Calculated properties

cubic Nb2Ru6B in Fm-3m, (111)-oriented surface, 18.2 Å film / BEEF-vdW / DOS near E_F (about ±0.2 eV) 0.920 states/eV per atom
orthorhombic Sr3MgIn in Cmcm, (001)-oriented surface, 11.5 Å film / DFT (r2SCAN) / electron work function 2.83 eV
monoclinic Hf10NiPd in C2/m / DFT (r2SCAN) / mean separation ⟨d⟩ between palladium and its 8 closest neighbors 2.852 Å / mean separation ⟨d⟩ between nickel and its 8 closest neighbors 2.801 Å
La4PSe3 in I4/mmm / DFT (PBEsol) / c33 191.3 GPa / c44 22.70 GPa / VRH Poisson's ratio 0.279 / longitudinal sound speed in the polycrystalline material 4.582 km/s / S-wave velocity of the polycrystalline material 2.537 km/s / elastic Debye temperature θ_D 280.2 K
tetragonal MnNi4Si6 in I-42m / hybrid DFT (HSE06) / net magnetization 0.39 μ_B/atom
tetragonal ZrNbSn in I4/mmm, (100)-oriented surface, 8.0 Å film / DFT (PBEsol) / DOS near E_F (about ±0.2 eV) 1.272 states/eV per atom
ScPtPd2 in P4/mmm / DFT (PBEsol) / DOS near E_F (about ±0.4 eV) 0.713 states/eV per atom
orthorhombic Sr3InO in Pmma, neutral vacant Sr site (9-fold site), 30-atom cell, from the pure elements / SOGGA (remark: doubtful: it includes the strain energy of another functional's geometry) / formation energy 2.27 eV